Computed values

Crystal; System; Method; BE(Rh 3d5/2) relative to the Fermi edge with single-line experimental calibration [eV]; Rh 3d5/2 chemical shift referenced to the substrate's own Rh 3d5/2 line [eV]
clean Rh(111) surface; "surface Rh atom (bonded to 9 Rh, and to N of the adsorbate; 0.1 Å above the adsorbate-free surface's top heavy atom; one of 3 alike) beside intact adsorbed NO, coverage = 1.01/nm2"; PBEsol ΔSCF on r²SCAN+rVV10 geometries; 306.98; -0.23